Simulation summary

formula  space group  method  volume [Å³/atom]
Li3NiCoMnO6  C2  DFT-PBEsol  8.2